Calculated properties

amorphous SiO2 surface bearing 4.1 OH groups per nm², reaction Ru(tmm)(CO)3 → Ru(tmm)(CO)2* + CO (Ru(tmm)(CO)3 = tricarbonyl(trimethylenemethane)ruthenium) at a full inhibitor layer of butanoic acid (bound by nPrCOOH + OH* → C4H7O2* + H2O; 3.4 per nm²), 1.45 nm² cell; r2SCAN+rVV10 (remark: an unconfirmed saddle; one patch of a glass that a learned potential made; the slab has a lower form); reacting Ru–O bond distance at the saddle point 2.97 Å; reacting Ru–C bond distance at the saddle point 3.09 Å
vapor-phase elimination of atomic I from GeH2I2 to give GeH2I; r2SCAN-D4//ωB97X-D3(BJ) (remark: not checked against measurements); bond cleavage energy at 0 K 2.65 eV
hydrogenated amorphous silicon-carbon alloy (a-SiC:H) with 42 at.% H (model composition Si40C44H60), reaction Si-H + H2O → Si-OH + H2 of one molecule with one Si-H bond, at one 1.49 Å bond picked for a low transition state, with the attacked Si bonded to H at 1.49, C at 1.85, C at 1.93 and C at 1.97 Å, and the leaving H to 1 Si; r2SCAN+rVV10 (remark: the glass is a bond-switching model); change in zero-point energy on forming the prereaction complex from the gas-phase molecule and the empty glass 0.08 eV; zero-point vibrational energy (ZPVE) correction to the saddle-point energy relative to the free molecule and the gas-free glass -0.03 eV; zero-point contribution to the reaction energy (referenced to the isolated molecule and the empty glass, by-product in the gas phase) -0.14 eV
aqueous cleavage of the Ga-N bond of Ga(OH)2(H2O)-NHGa(OH)2(H2O) (a cluster model of GaN) by NH2OH (by its O), 3 further explicit waters, etchant at 1 mol/L, a path on which the metal first binds the new group; ωB97M-V/SMD//B3LYP-D4 (remark: this method missed its lab check; the metal has fewer neighbors than in many solids, so may react far more easily than its film; the metal may hold too few waters; ωB97M-V's barriers on metals are below measured ones; forms with a further bridge, which can be much lower, were left out); gas-phase electronic contribution to the activation free energy at 25 °C 28.7 kJ/mol; implicit solvation term in ΔG‡ (25 °C) 32.3 kJ/mol; ΔZPE‡ at 25 °C -4.3 kJ/mol; thermal enthalpy part of the Gibbs energy barrier at 25 °C -0.4 kJ/mol; entropic barrier −TΔS‡ at 25 °C 1.4 kJ/mol
Sc3SnB (space group Pm-3m), r2SCAN structure; DFT-r2SCAN; product of bulk resistivity and electron mean free path, ρ₀λ, for constant mean free path 59.6 ×10⁻¹⁶ Ω m²
F⁻-induced Si–Si bond scission in the silicon model cluster Si(OH)3–SiH3 in water, 3 further explicit waters, etchant at 1 mol/L, associative path; LC-ωPBE-D3(BJ)/SMD//B3LYP-D4 (remark: this method missed its lab check); G_rel of the product complex (25 °C, reference: infinitely separated reactants) -69.7 kJ/mol
(10-10) slab in vacuum with 6 cation layers cleaved from bulk wurtzite AlN (space group P6_3mc), 2×1 cell, with 3 HF taken up on each face per 31 Å² cell; PBEsol on r2SCAN+rVV10 geometries (remark: not checked against measurements); surface formation energy (mean of both faces, relative to the crystal and free HF at 0 K) -1.41 J m⁻²; formation energy from bulk wurtzite (P63mc) and free HF molecules at 0 K -225.2 meV per cation; ΔE_ads per HF vs. the bare slab (exothermic if negative) -2.411 eV
isolated neutral Na–Au atom pair, lowest electronic state found; scalar-relativistic r2SCAN; energy of the HOMO with the atoms 0.6 Å apart -6.38 eV; energy of the HOMO with the atoms 0.7 Å apart -5.36 eV; energy of the HOMO with the atoms 0.8 Å apart -4.62 eV; energy of the HOMO with the atoms 0.9 Å apart -3.92 eV; energy of the HOMO with the atoms 1 Å apart -3.52 eV; energy of the HOMO with the atoms 1.1 Å apart -3.30 eV